Computed values

Crystal, Space group, System, Method, Remark, Result
TaWAl₆, "P4/mmm, no. 123", "neutral tungsten antisite on the tantalum site (WTa), supercell of 32 atoms", GGA-PBEsol, -, mean radial displacement of the defect's first coordination shell (positive outward) -0.006 Å
GaAl₂N₃, "P6₃mc, no. 186", "substitutional germanium impurity at the aluminum site (GeAl) (site 2 of 2), 1-in-16 replacement", PET-OMat-S (machine-learned potential), -, energy of substitution 3.13 eV
Bi, -, "thin film exposing the (112̄0) face, slab thickness of about 9 Å", GGA-PBEsol, -, workfunction 4.14 eV
Si-II, -, "(110) face, 11.9 Å thick film", SCC-DFTB (tight binding), "doubtful: the k-mesh, or the interpolation on it, may be too coarse", D(E) averaged from about 0.2 eV below to about 0.2 eV above EF 0.415 states/eV per atom